K2CoTe2 [Ibam], no spin by TM (remark: doubtful: the average over energy may be far from the value at the Fermi level itself, and can even change the other way) → density of states N(E) averaged over approximately EF ± 0.4 eV 0.876 states/eV per atom
trigonal NiPtO4 [P-3m1], uniaxially strained by -3% along [0001], zero transverse strain by rVV10 (remark: doubtful: the gap is so narrow that the bands may be inverted) → average electron effective mass 1.16 mₑ
hexagonal FeCN2 [P-6m2] by AM05 → density of states N(E) averaged over approximately EF ± 0.4 eV 0.490 states/eV per atom, maximum spin magnetic moment on a single atom 3.276 μ_B
NbW7 [P4/mmm] by DFT (PBEsol) → atomic volume 15.9 Å³ per atom
orthorhombic Hf3InP [Cmcm], uniaxially strained by +1.6% along [010] by r2SCAN meta-GGA → cell length a 3.559 Å, unit-cell parameter b 12.05 Å, c 9.715 Å, D_calc 10.86 g cm⁻³, mean nearest-neighbour (NN) spacing 2.593 Å, minimum first-shell distance around Hf 2.475 Å
H6InGaN2F6 [Cm], +2% biaxial strain in the (001) plane, other dimensions held by DFT-LDA (remark: doubtful) → harmonic average of the effective mass of holes over crystal directions 4.472 mₑ
tetragonal Pd5Ag2Sb [I4/mmm] by vdW-DF-cx (remark: doubtful: it includes the strain energy of another functional's geometry) → formation energy from the elements -0.24 eV/atom
tetragonal MnN [I4/mmm], +2% biaxial (001) strain at constant perpendicular cell length by DFT-LDA → total magnetic moment per atom 0.00 Bohr magnetons per atom